Calculated properties

Calculations on Zr$_{2}$Tc$_{3}$Mn (R$\bar{3}$m, No. 166) with r2SCAN yield an atomic volume of 17 A^3/atom.

Calculations on Sc$_{2}$SnSe$_{4}$ (Pnma, No. 62) with HSE06 yield a theoretical direct band gap of 1.75 eV.